DFT results

Sr2OPo in P4/nmm, (100) surface plane, 9.6 Å film by HSE06 hybrid DFT => specific surface energy 0.59 J/m²
BaPd2Al5 intermetallic in Immm, (010) surface plane, 11.0 Å film by BEEF-vdW (remark: doubtful: it includes the strain energy of another functional's geometry) => specific surface energy 1.17 J/m²
Cd3Zn2Te5 in I-4m2, (100) surface, 8.9 Å film by HSE06 hybrid DFT => specific surface energy 0.24 J/m²
TaMo6 in I4/mmm, (100) surface, 6.3 Å film by r2SCAN+SOC (remark: doubtful: it includes the strain energy of another functional's geometry) => specific surface energy 3.55 J/m²
calcium copper arsenide CaCu2As2 in P4/nmm, (100) surface plane, 4.1 Å film by HSE06 hybrid DFT (remark: doubtful: it includes the strain energy of another functional's geometry) => specific surface energy 0.72 J/m²
Mg4ZnIn5 intermetallic in P4/mmm, (110) surface plane, 6.7 Å film by DFT (PBEsol) => specific surface energy 0.67 J/m²
scandium copper silicide ScCu2Si in Cmcm, (001) surface plane, 12.6 Å film by BEEF-vdW (remark: doubtful: it includes the strain energy of another functional's geometry) => specific surface energy 1.63 J/m²
cadmium mercury selenide Cd4HgSe5 in R3m, (11-20) surface plane, 8.6 Å film by DFT-LDA (remark: doubtful: it includes the strain energy of another functional's geometry) => specific surface energy 0.43 J/m²
V2CSn MAX phase in P63/mmc, (11-20) surface, 7.7 Å film by DFT (PBEsol) => specific surface energy 2.27 J/m²
Nb5Sn intermetallic in Cmmm, (100) surface plane, 4.6 Å film by r2SCAN meta-GGA => specific surface energy 1.98 J/m²
ZrNi3Zn2 intermetallic in P-3m1, (10-10) surface plane, 10.8 Å film by r2SCAN meta-GGA => specific surface energy 1.89 J/m²
tungsten vanadium oxide WVO4 in P-42_1m, (001) surface plane, 11.1 Å film by r2SCAN meta-GGA => specific surface energy 1.26 J/m²
barium calcium oxide BaCaO2 in Pnma, (010) surface plane, 9.2 Å film by r2SCAN meta-GGA => specific surface energy 1.02 J/m²
In5NP2As2 in Cm, (010) surface, 4.1 Å film by SevenNet-l3i5 (machine-learned potential) => specific surface energy 0.40 J/m²
TiAl5 intermetallic in C2/m, (010) surface plane, 8.5 Å film by DFT (PBEsol) => specific surface energy 1.00 J/m²
W2CoNi intermetallic in C2/m, (010) surface plane, 6.9 Å film by MACE-MPA-0 (machine-learned potential) => specific surface energy 2.60 J/m²
Sc2SiS in R-3m, (11-20) surface plane, 3.7 Å film by DFT-LDA (remark: doubtful: it includes the strain energy of another functional's geometry) => specific surface energy 1.40 J/m²
Pd4Au3Sn2 intermetallic in C2/m, (010) surface plane, 6.2 Å film by r2SCAN+D3(BJ) (remark: doubtful: it includes the strain energy of another functional's geometry) => specific surface energy 1.49 J/m²
Zr2MoAu intermetallic in P4/mmm, (110) surface plane, 9.6 Å film by WC (remark: doubtful: it includes the strain energy of another functional's geometry) => specific surface energy 1.89 J/m²
Zr6VGa2 intermetallic in P-62m, (10-10) surface plane, 13.0 Å film by r2SCAN meta-GGA => specific surface energy 1.79 J/m²
Co3NiCu3 intermetallic in R3m, (11-20) surface plane, 3.7 Å film by DFT (PBEsol) => specific surface energy 2.44 J/m²
Zr3IrGa5 intermetallic in P-62m, (10-10) surface plane, 5.7 Å film by DFT (PBEsol) => specific surface energy 1.76 J/m²
lithium barium magnesium silicide Li2BaMg2Si2 in R-3m, (10-10) surface plane, 3.9 Å film by rMS-RPBEl (remark: doubtful: it includes the strain energy of another functional's geometry) => specific surface energy 0.77 J/m²
YNi2Ga in P63/mmc, (11-20) surface, 10.2 Å film by DFT-LDA (remark: doubtful: it includes the strain energy of another functional's geometry) => specific surface energy 1.86 J/m²